Computed values

We ran DFT (r2SCAN) on orthorhombic Ca8Al2Ge in Immm and found that its site moments (Ge) is -0.04 μB.
We ran r2SCAN+rVV10 shifted to the HSE06 gap on monoclinic Tl2ZrI2Br4 in C2/m and found that its onset of direct absorption at 1 per μm is 3.13 eV, its theoretical onset above band gap is 0.08 eV, its onset of direct absorption at 10 per μm is 3.41 eV, its direct absorption at 589 nm is 0.00 per μm and its efficiency of an ideal solar cell 0.5 μm thick by direct absorption is 3.1 %.
We ran DFT (r2SCAN) on orthorhombic Zr3Mn2Si3 in Cmcm and found that its field gradient Vzz (Mn) is -1.50 ×10²¹ V/m², its field gradient's asymmetry (Mn) is 0.49, its quadrupole coupling size (Mn) is 12.0 MHz and its highest NQR line (Mn) is 3.45 MHz.
We ran DFT (r2SCAN) on hexagonal Ca2AuAl3 in P6_3/mmc and found that its plasma frequency is 2.76 eV, its rms Fermi velocity is 4.66 ×10⁵ m/s, its resistivity times mean free path is 32.4 ×10⁻¹⁶ Ω m², its lowest plasma frequency is 2.64 eV, its highest plasma frequency is 2.82 eV and its resistivity times mean free path along best axis is 32.1 ×10⁻¹⁶ Ω m².
We ran DFT (r2SCAN) on hexagonal Zr3Ni2Zn3 in P-62m and found that its energy of formation is -0.36 eV per atom.
We ran DFT (r2SCAN) on orthorhombic FeSn in Pmma and found that its states at the Fermi level is 0.49 per eV per atom.
We ran DFT (r2SCAN) on monoclinic Nd3Pt7Sb4 in C2/m and found that its colour CIELAB (L*) is 75, its colour CIELAB (a*) is 1, its colour CIELAB (b*) is -1 and its colour CIELAB (C*) is 2.
We ran DFT (r2SCAN) on cubic La6Al2CO in Fm-3m and found that its permittivity at 633 nm (ε1) is -7.4 and its permittivity at 633 nm (ε2) is 18.
When trigonal Na3Sr(BO3)2 in P-3m1 is calculated with hybrid DFT (HSE06), the theoretical band gap is 0.00 eV.
We ran DFT (r2SCAN) on monoclinic ThVO4Br in C2/m and found that its mean Bader charge (Th) is 2.82 e, its mean Bader charge (V) is 2.30 e, its mean Bader charge (O) is -1.12 e and its mean Bader charge (Br) is -0.66 e.
When monoclinic CsAgLaBr5 in C2/c is calculated with r2SCAN+rVV10, the field gradient Vzz (Cs) is 5.72 ×10²¹ V/m², the field gradient's asymmetry (Cs) is 0.75, the quadrupole coupling size (Cs) is 0.475 MHz, the highest NQR line (Cs) is 0.096 MHz, the field gradient Vzz (Ag) is -3.61 ×10²¹ V/m² and the field gradient's asymmetry (Ag) is 0.41.
We ran DFT (r2SCAN) on cubic La2AgZn in Fm-3m and found that its energy of formation is -0.28 eV per atom.